DFT results

Task: estimate the r²SCAN+rVV10 result for LiReN2 in P63/mmc.
Answer: theoretical density 10.13 g/cm3 and E_coh 5.51 eV atom⁻¹